α-Al2O3 [R-3c], C on O's site next to a vacancy of O, net spin 0 μB at charge +2 and 1 μB at charge +1, in a metastable form at charge +2 by HSE06 (remark: a lower electronic state was found; such values missed their lab check) => relaxation energy in charge state +2, from the equilibrium geometry of charge state +1 1.41 eV, relaxation energy in charge state +1, from the equilibrium geometry of charge state +2 3.35 eV
reaction of RhCl₃F₃ with HCl to form RhCl₄F₂ and HF in the gas phase by transition-state theory with Eckart tunneling on PBE0-D3(BJ)//ωB97X-D3(BJ) (remark: the same calculation in ωB97M-V missed its lab check on rates; a ground state's spin is unsure; a species has a lower, rearranged form; overstated, as the saddle lies below the reactants) => log10 k at 100 °C (high-pressure limit, k in cm³ molecule⁻¹ s⁻¹) -11.4, log10 k at 200 °C (high-pressure limit, k in cm³ molecule⁻¹ s⁻¹) -11.7, log10 k at 300 °C (high-pressure limit, k in cm³ molecule⁻¹ s⁻¹) -11.8, log10 k at 400 °C (high-pressure limit, k in cm³ molecule⁻¹ s⁻¹) -11.9
cubic molybdenum [Im-3m], Ta_Mo-O_i pair, cell with 108 lattice sites, defect–defect distance 2.12 Å, 2 bridging host atoms, O 3-fold coordinated to Mo by r2SCAN => d_min(O-Mo) 1.95 Å
reaction Rh(cod)(Cp)* → Rh(cyclo[CCHCHCHCH])(cod)* + H* on Rh(211) precovered with 11.2 H per nm², 1.78 nm² cell, cod: 1,5-cyclooctadiene by rev-vdW-DF2 (remark: this method missed its lab check on clean surfaces' barriers) => energy of the activated complex relative to the reactant in the gas phase -1.24 eV, ΔETS relative to the clean surface (gas-phase reference for both) 1.45 eV
Cu [Fm-3m], solute Pt on the (111) surface, unreconstructed, with the A step (close-packed, with a square microfacet), on the vicinal (557) surface with terraces 12.4 Å wide, one Pt per 7.6 Å of step, relative to Pt in place of a top-layer Cu atom in the terrace's middle by r²SCAN+rVV10 on rescaled PBEsol geometries (remark: not checked against measurements) => substitutional site energy at a step-edge Cu position 0.27 eV, E_site (solute replacing top-layer Cu at the step foot) -0.05 eV, energy of the adatom site at the step, with the extra Cu atom at its bulk chemical potential 0.84 eV, terrace adatom site energy E_site (bulk reference for the extra host Cu atom) 1.96 eV
aqueous-phase oxidation of Ga(OH)₂(H₂O)-PH₂ (a model cluster for GaP) with H₂O₂ at the Ga-P bond, 6 extra explicit H2O, [etchant] = 1 M, multistep oxidation pathway by LC-ωPBE-D3(BJ)/SMD//B3LYP-D4 (remark: this method missed its lab check; includes the metal's uptake of water; the metal may hold too few waters) => ΔGRC relative to isolated reactants (T = 25 °C) -6.8 kJ/mol, Gibbs free energy change at 25 °C from the separated reactants to transition state 1 (Ga-O bond-forming step) 44.8 kJ/mol, relative Gibbs energy of intermediate 1 (bond intact, new group other than H2O on the metal center, 25 °C, separated reactants = 0) -5.8 kJ/mol, G(TS2) − G(separated reactants) for H transfer at 25 °C 50.4 kJ/mol, G(INT2) − G(separated reactants) at 25 °C (bond intact, new non-aqua ligand on the metal) 8.7 kJ/mol, TS3 Gibbs energy relative to the separated reactants at 25 °C (P-O formation, Ga-P rupture, O-O rupture, H transfer) 109.2 kJ/mol
amorphous mixed oxide of indium, gallium and zinc in the atomic proportions 3:1:1, O atom (bonded to 2 In and 1 Ga; 2.44 Å from the defect) at interstitial H (charge +1; as a hydroxyl; nearest metals Zn at 2.4 Å, In at 2.6 Å, In at 2.7 Å, In at 2.8 Å and In at 3.4 Å) by r2SCAN (remark: such values missed their lab check; a learned potential made the glass) => ¹⁷O QCC (C_Q) 5.41 MHz, quadrupolar asymmetry parameter ηQ 0.73
amorphous mixed oxide of indium, gallium and zinc in the atomic proportions 2:3:1, O atom (neighbours Ga at 1.79 Å (which has 4 O), In at 2.09 Å (6 O); 3.47 Å from the defect) at an O vacancy (charge +2; the missing O was bonded to 1 In, 1 Ga and 1 Zn; nearest metals In at 2.8 Å, Zn at 2.9 Å, Ga at 3.1 Å, In at 3.3 Å and Ga at 3.5 Å) by LAK with a full core hole on r²SCAN geometries (remark: such values missed their lab check; a learned potential made the glass; includes a lasting rearrangement of the glass) => O K-edge XANES onset shift (same atom, with defect minus without) -0.11 eV, O K-edge XAS centroid shift vs. the same atom in the defect-free structure 0.23 eV
clean GaN(10-10), surface N atom (bonded to 3 Ga, and to Al of the adsorbate; 0.2 Å above the adsorbate-free surface's top heavy atom; one of 2 alike) beside reacted AlMe2Cl (split into CH3AlCl (on Ga and N) and CH3 (on Ga)), surface coverage 1.01 nm⁻² by PBEsol ΔSCF on r²SCAN+rVV10 geometries (remark: its lab check passed, but had no case like this; other products may be lower) => binding energy Eb of the nitrogen 1s level with respect to the vacuum level of the surface without adsorbates (calibrated to one measured line) 401.90 eV, N 1s chemical shift referenced to the substrate's own N 1s line -0.18 eV
zinc oxide, complex formed by sodium at the zinc position and lithium at the zinc position, charge -1, spin 1/2, about C1 symmetry, nucleus: O with 1 Li at 1.93 Å and 3 Zn at 1.93 to 1.95 Å, 2.92 Å from the atom with the most spin by HSE06 => ¹⁷O A-tensor eigenvalue of smallest magnitude -0.38 MHz, ¹⁷O A-tensor eigenvalue of intermediate magnitude -0.60 MHz, ¹⁷O principal hyperfine coupling constant (largest in magnitude) -27.9 MHz, core spin-polarisation contribution to A_iso(¹⁷O) 7.68 MHz
decomposition of SiHCl₃* to SiHCl₂* + Cl* over silicon-terminated TaSi₂(10-12) with preadsorbed bromine (7.9 atoms/nm²), 1.53 nm² surface supercell by optB88-vdW//rev-vdW-DF2 (remark: the same calculation in rev-vdW-DF2 missed its lab check on clean surfaces' barriers; the layer has a lower arrangement that the search missed; the surface itself rearranges; the layer rearranges into a higher form than its reference, and a lower one may exist; may include a further rebuilding of the surface; only an estimate, as no saddle converged; it binds differently on the clean surface) => ΔETS relative to the clean surface (gas-phase reference for both) 1.98 eV
hexagonal aluminum nitride [P6₃mc], C substituting for Al at a c-type threading screw dislocation (TSD), b = [0001], line direction [0001], lowest-energy core found, one defect every 10.0 Å along the line by HSE06 on r²SCAN geometries (remark: the same calculation in r2SCAN missed its lab check in Si) => defect–dislocation binding energy for q = +1, positive for attraction 5.70 eV, defect–dislocation binding energy for q = -1, positive for attraction 7.00 eV
gaseous LaCp2H, name: bis(cyclopentadienyl)hydridolanthanum by ωB97X-D3(BJ) => energy of zero-point vibrations 4.699 eV
amorphous In-Zn-O with In:Zn = 2:1, O atom (neighbours In at 2.04 Å (which has 5 O), In at 2.12 Å (6 O), In at 2.30 Å (6 O), In at 2.42 Å (6 O)), undefected host, quenched structure no. 2, broadening width 1 eV, energies corrected to reproduce the experimental peak in ZnO by LAK with a full core hole on r²SCAN geometries (remark: not checked against measurements; a learned potential made the glass) => peak absorption cross section at the oxygen K edge (1st peak out of 3) 0.84 Mb, peak absorption cross section at the oxygen K edge (2nd peak out of 3) 0.62 Mb, peak absorption cross section σ_peak at the oxygen K edge (3rd peak out of 3) 0.81 Mb
polar Pca2₁ HfO₂ with cation-site fractions of 6.25% La and 6.25% Ta, 0% biaxially strained (001) film, disorder represented by a single Hf₂₈La₂Ta₂O₆₄ SQS, concerted polarization flip along the tetragonal pathway by r²SCAN+rVV10 (remark: this method missed its lab check; the tetragonal structure is distorted; real films switch at far lower fields) => forward-switching intrinsic Ec, from the steepest gradient of the energy–polarization path 13.5 MV/cm, ideal coercive field from the steepest point of the switching energy profile, backward 15.2 MV/cm
Ir [Fm-3m], randomly placed In atoms on Ir sites, 12.0 per 100 lattice sites by PBEsol => root-mean-square displacement of atoms from their ideal lattice positions 0.07 Å, maximum principal strain of any cell against the equal-volume ideal crystal, uncertainty up to 2 percentage points 0.2 %
amorphous mixed oxide of indium, gallium and zinc in the atomic proportions 5:1:6, O atom (neighbours In at 2.06 Å (which has 5 O), In at 2.07 Å (6 O), In at 2.11 Å (6 O)), undefected host, quenched structure no. 6, broadening width 1 eV, energies corrected to reproduce the experimental peak in ZnO by LAK with a full core hole on r²SCAN geometries (remark: not checked against measurements; a learned potential made the glass) => peak absorption cross section at the oxygen K edge (1st peak out of 3) 0.81 Mb, peak absorption cross section at the oxygen K edge (2nd peak out of 3) 0.72 Mb, peak absorption cross section σ_peak at the oxygen K edge (3rd peak out of 3) 0.41 Mb
an extra Si atom in amorphous Ni50Ta50, relaxed from the largest voids, mean over sites by PBEsol on r²SCAN geometries (remark: not checked against measurements; a learned potential made the glass; other atoms move most in some hops) => solution energy at the saddle point of the lowest-barrier hop, relative to bulk Si 0.30 eV
amorphous In-Ga oxide (In:Ga = 1:2), O atom (neighbours Ga at 1.83 Å (which has 4 O), Ga at 1.84 Å (4 O), In at 2.16 Å (4 O); 3.11 Å from the defect) at an O vacancy holding one H (charge 0; as H on metal; the missing O was bonded to 1 In and 2 Ga; nearest metals Ga at 1.7 Å, In at 2.1 Å, Ga at 2.4 Å, In at 3.0 Å and Ga at 3.6 Å) by r2SCAN (remark: not checked against measurements; a learned potential made the glass; it may ionize in a larger cell; this form is never the stable one in HSE06) => isotropic ¹⁷O hyperfine constant a_iso -55.1 MHz, principal ¹⁷O HFCC (smallest in magnitude) -48.5 MHz, ¹⁷O hyperfine coupling Ayy (intermediate-magnitude principal value) -48.6 MHz, principal ¹⁷O hyperfine coupling constant of largest magnitude -68.0 MHz
baddeleyite-type hafnium oxide, complex formed by hydrogen in an interstitial position and tungsten at the hafnium position, charge +1, spin 1, about C1 symmetry, nucleus: W with 7 O at 2.01 to 2.19 Å, part of the defect and with the most spin by HSE06 (remark: transition-metal guests' couplings missed their lab check; much of the isotropic part may be the PAW potential's error; the PAW potential made test molecules' isotropic parts too large; the orbital term is left out, and may be large; the isotropic part lacks core polarization; in a test radical the isotropic part was over 25% off the all-electron value) => isotropic hyperfine parameter a for ¹⁸³W -180 MHz
B_Si close to the Si₄O₅N₂–Si(001) interface, depth in Si = 3.5 Å, relative to interface 1 by HSE06 (remark: one site in one model; shallow levels aren't counted) => q for all EF within the Si band gap -1 e
(111) face of bare aluminum, ordered monolayer of the carboxylic acid C3H6O2 (R-COOH → RCOO* + ½ H2, R = ethyl), areal density 4.84 nm⁻², 1-molecule supercell by rev-vdW-DF2 (remark: not checked against measurements; a thicker slab binds a little more weakly) => energy of reaction per attached molecule starting from the unfunctionalised substrate and the gas (negative if downhill) -1.94 eV, grafting energy per unit area from the vapour onto the ungrafted surface (negative = favourable) -9.4 eV/nm²
amorphous mixed oxide of indium, gallium and zinc in the atomic proportions 1:2:1, O atom (bonded to 3 In and 1 Ga at 1.89 to 2.49 Å), defect-free, melt-quenched sample 7 by LAK on r²SCAN geometries (remark: such values missed their lab check; a learned potential made the glass) => ¹⁷O QCC (C_Q) -1.54 MHz
cubic zirconium carbide [Fm-3m], sodium diffusing by the vacancy mechanism, Zr sublattice, paired with V_Zr, rich limits at the elemental references or the onset of spontaneous vacancy formation, other compounds not considered by r2SCAN (remark: this method missed its lab check; diffusion in real samples may be far faster) => activation energy of diffusion with equilibrium vacancies, Zr-rich 9.91 eV, activation energy of diffusion with equilibrium vacancies, C-rich 8.77 eV
amorphous mixed oxide of indium, gallium and zinc in the atomic proportions 1:4:1, In atom (bonded to 5 O; 3.96 Å from the defect) at interstitial H (charge +1; as a hydroxyl; nearest metals Ga at 2.4 Å, In at 2.8 Å, Ga at 2.8 Å, Ga at 3.0 Å and In at 3.1 Å) by HSE06 on r²SCAN geometries (remark: such values missed their lab check, which had only other elements; a learned potential made the glass) => C_Q(¹¹⁵In) 417 MHz
4H-silicon carbide [P6₃mc], complex formed by oxygen in an interstitial position and hydrogen in an interstitial position, spin-polarized, total moment 1 μB at charge state 0 and 0 μB at charge state -1, not the lowest-energy structure but a metastable one at charge state -1 by HISS (remark: one charge is never the lowest (negative U); this method missed its lab check) => charge-state transition level (0/-) referenced to the VBM 3.52 eV, charge-state transition level (0/-) under the CBM 0.16 eV
amorphous mixed oxide of indium, gallium and zinc in the atomic proportions 3:2:1, In atom (bonded to 5 O; to 6 O without the defect; 2.40 Å from the defect) at an O vacancy holding one H (charge -1; as H on metal; the missing O was bonded to 1 In, 1 Ga and 2 Zn; nearest metals Ga at 1.8 Å, Zn at 2.1 Å, In at 2.4 Å, Zn at 2.7 Å and Ga at 3.2 Å) by LAK on r²SCAN geometries (remark: such values missed their lab check, which had only other elements; a learned potential made the glass; it may ionize in a larger cell; metals trap two of the electrons, and in HSE06 such forms are almost never as stable as charge +1) => C_Q(¹¹⁵In) -203 MHz
cubic cobalt monosilicide [P2₁3], free-standing (100) slab, 1.75 nm thick,, 32 atomic planes, top and bottom both Co/Si-terminated, each 0.87 Å from the next Co/Si layer inward as cut, ordered overlayer of 5.2 N adatoms per nm² on the upper surface by r2SCAN (remark: this method missed its lab check on elements' work functions; magnetic here, unlike the bulk, perhaps spuriously) => mean work function φ (upper and lower surfaces) 4.81 eV
orthorhombic titanium monosilicide [Pnma], Sn in solid solution, element-rich limits at μi = μi(pure element) or where a vacancy formation energy reaches zero, other compounds neglected by PBEsol on r²SCAN geometries (remark: not checked against measurements) => activation energy for interstitial diffusion at equilibrium under Ti-rich conditions, referenced to the most stable site 7.48 eV, activation energy for interstitial diffusion at equilibrium under Si-rich conditions, referenced to the most stable site 5.77 eV
cubic Y2O3 [Ia-3], F on O's site next to F on O's site, charge +1, spin 1/2, about C1 symmetry by DD-PBE0 on HSE06 geometries (remark: this charge is never the stable one) => net spin magnetization summed over all F sites 0.19 electrons, net spin magnetization summed over all O sites 0.29 electrons, net spin magnetization summed over all Y sites 0.53 electrons
CO on GaAs(100)-(2×2) terminated by As-S dimers, coverage 0.78 × 10¹⁴ cm⁻², molecular state by r²SCAN+rVV10 (remark: not checked against measurements; a bond of the surface opens) => binding energy to the surface (negative if bound) -0.32 eV
H₃PO₄-induced B–O bond rupture in aqueous solution for the borosilicate glass model B(OH)₂-OSi(OH)₃, 4 additional explicit H₂O, etchant at 1 mol L⁻¹, associative reaction path by r²SCAN-D4/SMD//B3LYP-D4 (remark: this method missed its lab check) => free energy of activation ΔG_act (25 °C, max. rise from reactants or any prior minimum) 46.8 kJ/mol, log10 of the Eyring rate constant per bond (s⁻¹) at 25 °C and 1 M etchant 4.6